Simulation summary

Zr4Bi5P3 (Pm) by LDA -> Bi-site bond distance averaged over the first neighbor shell 3.195 Å